Simulation summary

ωB97X-D3(BJ) predicts that gaseous W(CO)5(PMe3) (name: pentacarbonyl(trimethylphosphine)tungsten) has a minimum W–C distance between central atom and ligand of 2.031 Å, a max. central atom-ligand distance d(W-C) of 2.052 Å, a distance between W and P of 2.471 Å, a minimum C-W-C angle of 90 degrees, a maximum bond angle θ(C-W-C) of 178 degrees and a minimum bond angle θ(C–W–P) of 86 degrees.

ωB97X-D3(BJ) gives gaseous W(CO)5(SMe2)⁻ (doublet, in loosely held pieces, anion of: pentacarbonyl(dimethyl sulfide)tungsten) a d_min(W–C) of 1.950 Å and a distance between W and S of 5.165 Å.